[DD-PBE0 on HSE06 geometries] HfO2 (Pca21), C on O's site next to Ti on Hf's site, charge -1, spin 1/2, on the O site with 3 Hf at a mean 2.10 Å, about C1 symmetry, nucleus: O with 3 Hf at 2.04 to 2.13 Å, 2.92 Å from the atom with the most spin (remark: this charge is never the stable one; the electron may be partly the host's own): isotropic ¹⁷O hyperfine coupling a = -8.11 MHz, axial ¹⁷O hyperfine coupling b (A∥ = a + 2b) = -2.53 MHz, quadrupole coupling eQVzz/h of ¹⁷O = 1.80 MHz, net spin on the atom (in its Voronoi cell) = 0.016 electrons
[HSE06 hybrid DFT] monoclinic ZrO₂ (No. 14), Ga_Zr–V_O center, charge 0, spin 1/2, on the O site with 3 Zr at a mean 2.09 Å, about C1 symmetry, nucleus: O with 3 Zr at 2.06 to 2.17 Å, 4.58 Å from the atom with the most spin (remark: this charge is never the stable one): isotropic ¹⁷O hyperfine coupling a = -11.6 MHz, axial ¹⁷O hyperfine coupling b (A∥ = a + 2b) = -4.90 MHz, quadrupole coupling eQVzz/h of ¹⁷O = 1.70 MHz, field-gradient asymmetry η = 0.26, net spin on the atom (in its Voronoi cell) = 0.056 electrons, net s spin on the atom (in its PAW sphere) = 0.001 electrons
[PBEsol on HSE06 geometries] alpha-Al2O3 (R-3c), Zn on Al's site next to interstitial Cu, charge +1, spin 1/2, about C1 symmetry, nucleus: O with 3 Al at 1.84 to 1.96 Å, 1 Cu at 2.09 Å and 1 Zn at 2.11 Å, 2.09 Å from the atom with the most spin: isotropic ¹⁷O hyperfine coupling a = 3.00 MHz, axial ¹⁷O hyperfine coupling b (A∥ = a + 2b) = -0.56 MHz, quadrupole coupling eQVzz/h of ¹⁷O = 1.48 MHz, net spin on the atom (in its Voronoi cell) = -0.004 electrons
[HSE06 hybrid DFT] beta-Ga₂O₃ (No. 12), Fe_Ga–Zn_Ga center, charge +1, spin 3/2, on the Ga site with 4 O at a mean 1.84 Å and the Ga site with 6 O at a mean 2.00 Å, about C1 symmetry, nucleus: O with 1 Fe at 1.72 Å, 1 Zn at 2.07 Å and 1 Ga at 2.10 Å, 1.72 Å from the atom with the most spin (remark: the ground state is unsure): isotropic ¹⁷O hyperfine coupling a = -12.3 MHz, axial ¹⁷O hyperfine coupling b (A∥ = a + 2b) = 13.6 MHz, quadrupole coupling eQVzz/h of ¹⁷O = -6.26 MHz, field-gradient asymmetry η = 0.22, net spin on the atom (in its Voronoi cell) = 0.229 electrons, net s spin on the atom (in its PAW sphere) = 0.005 electrons